We ran r²SCAN+SOC on KIn4 (I4/mmm, #139) and found that its DOS within ~0.2 eV of EF is 0.259 states/eV per atom.

We ran DFT (PBEsol) on δ′-Ti2N (I4_1/amd, #141) ((100)-plane biaxial strain: -3%) (remark: without LO-TO splitting) and found that its highest optical phonon frequency at Γ is 727 cm-1.

We ran LDA+SOC on BaSr3O4 (Pm-3m, #221) ((001)-plane biaxial strain: +2%) and found that its wavenumber of the lowest-lying optical phonon at the Brillouin zone centre (negative if imaginary) is -29.82 cm-1.

We ran r²SCAN+rVV10 on Ge2S2SeTe (P3m1, #156) (with the lattice vectors of Sn2S2SeTe) (remark: without LO-TO splitting) and found that its highest optical phonon frequency at Γ is 307 cm-1.

We ran r²SCAN+D3(BJ)-ATM on In2GaAl2Sb5 (I-4m2, #119) (remark: doubtful) and found that its average electronic part of the relative permittivity is 13.00 and its orientationally averaged refractive index in the long-wavelength limit is 3.605.

When NaAgTe (F-43m, #216) is calculated with r2SCAN meta-GGA (remark: doubtful), the volume is 27 Å³/atom.

When In3AlP2Sb2 (Pmm2, #25) is calculated with r2SCAN meta-GGA, the heat of formation is -0.3 eV per atom.

We ran r2SCAN meta-GGA on Ca2CdO3 (Immm, #71) and found that its conduction-band effective mass is 0.36 m0.

When AgScMnCl6 (P312, #149) is calculated with DFT (PBEsol), the directional harmonic mean hole mass ⟨1/mh*⟩⁻¹ is 1.247 m0, the isotropic shear modulus μ (Hill approximation) is 11.61 GPa, the Hill Young's modulus EH is 31.63 GPa, the elastic modulus C11 is 63.94 GPa, the elastic modulus C12 is 34.89 GPa and the elastic modulus C13 is 27.01 GPa.

When Rb3LaCl6 (R-3, #148) is calculated with SevenNet-0 (machine-learned potential), the wavenumber of the lowest-lying optical phonon at the Brillouin zone centre (negative if imaginary) is 38.87 cm-1.

We ran DFT (PBEsol) on AgRhS2 (R-3m, #166) and found that its compression modulus is 104 GPa.

When Ca2Mg2AsS2Cl (Imm2, #44) is calculated with r2SCAN meta-GGA, the directional harmonic mean hole mass ⟨1/mh*⟩⁻¹ is 0.597 m0.

When CsAcSeTe (R3m) (-2.4% uniaxial strain along [0001], other dimensions held) is calculated with r²SCAN+D3(BJ)-ATM, the elastic strain energy is 3.534 meV/atom and the uniaxial normal stress (compression negative) is -1.139 GPa.

We ran DFT (PBEsol) on Cu3NbSe2Te2 (Cmm2, #35) and found that its volume is 24 Å³/atom.

We ran vdW-DF-cx on In3Al (Cmmm, #65) (remark: doubtful) and found that its average vF is 12.06 10⁵ m/s.

When BaO2 (C2/m) is calculated with AFQMC, the E_coh is 4.572 eV per atom.

When ZnCuAl (Ama2, #40) is calculated with PET-MAD-S 1.6 (machine-learned potential) (remark: doubtful: it relaxed to a cell whose proportions differ from the given one's by over 8%), the wavenumber of the lowest-lying optical phonon at the Brillouin zone centre (negative if imaginary) is 106.9 cm-1.

When HfTiZn (P4/nmm, #129) is calculated with r2SCAN meta-GGA, the wavenumber of the lowest-lying optical phonon at the Brillouin zone centre (negative if imaginary) is 95.50 cm-1.

When InAl3Sb2P2 (P3m1, #156) (+1.5% uniaxial deformation along [1-100], cell otherwise fixed) is calculated with HSE06 hybrid DFT, the average distance from each atom to its closest neighbor is 2.483 Å, the shortest Al–neighbor distance in the first coordination shell is 2.378 Å and the longest Al bond length in the first coordination shell is 2.674 Å.

When MgSc3Co2 (P4/mmm, #123) is calculated with DFT (PBEsol) (remark: doubtful: two programs disagree under PBEsol), the net magnetic moment μ is 0.1 Bohr magnetons per atom.

When In5P4Sb (I-4m2) (-3% biaxial strain in the (001) plane, other dimensions held) is calculated with PET-OMAD-S (machine-learned potential) (remark: without LO-TO splitting), the highest optical phonon frequency at Γ is 340 cm-1.

We ran HSE06 hybrid DFT on Sn4P5N3 (R3, #146) (remark: doubtful: the smearing may have much effect on the result) and found that its calculated energy band gap is 0.0 eV.

When In2Ga3N5 (R3m, #160) is calculated with DFT (PBEsol) (remark: doubtful: the gap is so narrow that the bands may be inverted), the directional harmonic mean hole mass ⟨1/mh*⟩⁻¹ is 0.153 m0.

We ran DFT-LDA on TaW2Mo (Immm, #71) (under 16 GPa pressure) and found that its DOS within ~0.2 eV of EF is 0.389 states/eV per atom and its average vF is 8.286 10⁵ m/s.

When Ba3Hf3Sb2P4 (P-1, #2) is calculated with r²SCAN+SOC, the DOS within ~0.4 eV of EF is 0.204 states/eV per atom.

We ran PET-OMAD-S (machine-learned potential) on CdZnAl4O8 (F-43m) and found that its volume is 10 Å³/atom.

We ran rVV10 on ScI3 (R-3) (-1.5% biaxial strain in the (0001) plane) and found that its wavenumber of the lowest-lying optical phonon at the Brillouin zone centre (negative if imaginary) is 45.50 cm-1.

When LaGaSe2 (P2_1, #4) (under 2 GPa pressure) is calculated with HSE06 hybrid DFT, the volume is 24 Å³/atom.

When SrIn2P2 (P6_3/mmc, #194) is calculated with DFT (PBEsol) (remark: doubtful), the basal-plane (⊥ c) lattice thermal conductivity at T = 300 K is 8.061 W/(m·K).

When Ba2CuO2F2 (I4/mmm, #139) is calculated with WC, the heat of formation is -2.8 eV per atom.

We ran PET-OMAD-S (machine-learned potential) on B1 PbSe (uniaxial strain ε = -3.6% along [111]) (remark: without LO-TO splitting) and found that its highest optical phonon frequency at Γ is 63 cm-1. Experiment gives unstrained PbSe (Fm-3m) a zone-centre TO phonon of 44 cm⁻¹ (300 K).

We ran r2SCAN meta-GGA on La2CdCuSi2 (P-6m2, #187) and found that its volume is 23 Å³/atom.